r2SCAN meta-GGA predicts that Ru impurity at the Σ5 (310)[001] symmetric tilt grain boundary in face-centered cubic Cu (substituting for Cu 2.7 Å from the boundary plane, one solute atom per 0.81 nm²) (remark: this method missed its lab check) has a segregation energy relative to a substitutional site in bulk Cu (negative = favorable segregation) of 0.07 eV.